Calculated properties

When W substituting for Nb in NbVSb4 (space group Cm) (1 in 6) is calculated with PBEsol, the density of states within about 0.4 eV of the Fermi level is 0.396 states/eV per atom.
We ran BLYP on orthorhombic PbZn₃SSe₃ (space group Pmm2, #25) (remark: doubtful) and found that its hole mass (harmonic mean over directions) is 0.718 m_e.
We ran PBEsol on zirconium on a lattice site in tetragonal Pa (protactinium) (space group I4/mmm, #139) (1 in 32) and found that its density of states within about 0.4 eV of the Fermi level is 2.280 states/eV per atom.
We ran HSE06 on the (001) surface of orthorhombic Bi₂O₂S (bismuth oxysulfide) (space group Pnnm, #58) (9.5 Å film) and found that its electron affinity is 3.86 eV.
We ran PBEsol on the (100) tetragonal TiCuGeSi surface (space group P4/nmm, #129) (9.0 Å film) and found that its surface energy is 2.07 J/m².
We ran optB86b-vdW on a sulfur-on-antimony substitution (site 5 of 7) in triclinic In₂Ga₅Sb₇ (space group P1, #1) (1 in 14) (remark: doubtful: it includes the strain energy of another functional's geometry) and found that its substitution energy is -0.32 eV.
When a neutral platinum vacancy (site 3 of 4) in tetragonal YSc₂Pt₉ (space group P4/mmm, #123) (24-atom cell, from the pure elements) is calculated with MACE-MPA-0 (machine-learned potential), the defect formation energy is 2.00 eV.
When a neutral native barium interstitial in monoclinic Ba₂CaTaO₆ (space group C2/m, #12) (30-atom cell) is calculated with AM05, the density of states within about 0.4 eV of the Fermi level is 0.536 states/eV per atom.
We ran OFR2 on a neutral hydrogen interstitial in rhombohedral Sr₂CuSi (space group R3m, #160) (28-atom cell) and found that its density of states within about 0.4 eV of the Fermi level is 0.603 states/eV per atom.
When monoclinic TaSn₃S₈ (space group P2/m, #10) is calculated with r2SCAN-L, the density of states within about 0.4 eV of the Fermi level is 0.174 states/eV per atom.
When tetragonal TiTa₅Ni₂ (space group P4̄m2, #115) is calculated with HSE12s, the calculated band gap is 0.00 eV.
We ran BEEF-vdW on VCo2NiSi5 (space group P3m1) and found that its density of states within about 0.2 eV of the Fermi level is 0.256 states/eV per atom.